1. CuGaGeTe₄ (I4̄, #82): r2SCAN+rVV10 and r2SCAN largest longitudinal e 0.19 C/m², largest longitudinal d 3.8 pC/N, largest shear d 8.6 pC/N, size of hydrostatic d 0.0 pC/N, largest longitudinal g 28.5 mV m/N, largest thickness coupling k2 0.4 %
2. MgZnTe2 (P-4m2): r2SCAN+rVV10 and r2SCAN largest longitudinal e 0.06 C/m², largest longitudinal d 1.3 pC/N, largest shear d 2.8 pC/N, size of hydrostatic d 0.0 pC/N, largest longitudinal g 17.1 mV m/N, largest thickness coupling k2 0.1 %
3. BiRhS (P2₁3, #198): r²SCAN largest longitudinal e 0.19 C/m², largest longitudinal d 1.7 pC/N, largest shear d 2.9 pC/N, size of hydrostatic d 0.0 pC/N, largest longitudinal g 5.9 mV m/N, largest thickness coupling k2 0.1 %
4. Mg₃MnSe₄ (Pmn2₁, #31): r2SCAN+rVV10 and HSE06 largest longitudinal e 0.44 C/m², largest longitudinal d 10.7 pC/N, largest shear d 14.5 pC/N, size of hydrostatic d 0.4 pC/N, largest longitudinal g 150 mV m/N, largest thickness coupling k2 3.7 %
5. CuInSe₄Sn (I4̄, #82): r2SCAN+rVV10 and r2SCAN largest longitudinal e 0.25 C/m², largest longitudinal d 5.4 pC/N, largest shear d 13.2 pC/N, size of hydrostatic d 0.0 pC/N, largest longitudinal g 49.8 mV m/N, largest thickness coupling k2 0.9 %
6. zinc selenide (R3m, #160): r²SCAN largest longitudinal e 0.05 C/m², largest longitudinal d 0.6 pC/N, largest shear d 1.4 pC/N, size of hydrostatic d 0.5 pC/N, largest longitudinal g 7.7 mV m/N, largest thickness coupling k2 0.0 %
7. AlO₇SbSr₃ (I4mm, #107): r²SCAN largest longitudinal e 1.90 C/m², largest longitudinal d 19.9 pC/N, largest shear d 17.8 pC/N, size of hydrostatic d 11.1 pC/N, largest longitudinal g 123 mV m/N, largest thickness coupling k2 18.1 %
8. CdAl4P4Se (R3m): r²SCAN largest longitudinal e 0.13 C/m², largest longitudinal d 1.0 pC/N, largest shear d 1.3 pC/N, size of hydrostatic d 0.2 pC/N, largest longitudinal g 11.1 mV m/N, largest thickness coupling k2 0.1 %
9. Ag₂In₂SSe₃ (C2, #5): r2SCAN+rVV10 and r2SCAN largest longitudinal e 0.33 C/m², largest longitudinal d 9.8 pC/N, largest longitudinal g 97.0 mV m/N, largest thickness coupling k2 1.7 %, largest shear thickness coupling k2 4.3 %, largest clamped film e31f 0.42 C/m²
10. AsAuBaSr (F4̄3m, #216): r2SCAN+rVV10 and r2SCAN largest longitudinal e 0.12 C/m², largest longitudinal d 3.0 pC/N, largest shear d 5.2 pC/N, size of hydrostatic d 0.0 pC/N, largest longitudinal g 11.1 mV m/N, largest thickness coupling k2 0.1 %
11. AlF₆InV (P312, #149): r2SCAN+U and HSE06 largest longitudinal e 0.12 C/m², largest longitudinal d 3.6 pC/N, largest shear d 7.2 pC/N, size of hydrostatic d 0.0 pC/N, largest longitudinal g 52.2 mV m/N, largest thickness coupling k2 0.3 %
12. MgMnO₅P (Cc, #9): r2SCAN+U and HSE06 largest longitudinal e 0.97 C/m², largest longitudinal d 5.4 pC/N, largest shear d 9.3 pC/N, size of hydrostatic d 5.1 pC/N, largest longitudinal g 56.5 mV m/N, largest thickness coupling k2 4.7 %